H adsorbed on fluorite-type PtAl2(110) (one atom per surface cell) (surface cell area 148 Å²) was studied in r2SCAN, where its mean length of the Al–H bonds joining the added atoms to the substrate equals 1.79 Å.